Calculated properties

[MACE-MPA-0 (machine-learned potential)] Al8Mo2W [C2/m, monoclinic]: softest optical mode frequency at q = 0 (negative if unstable) = 106.3 1/cm
[SevenNet-0 (machine-learned potential)] Ag3AuBa3 [C2/m, monoclinic]: softest optical mode frequency at q = 0 (negative if unstable) = 25.07 1/cm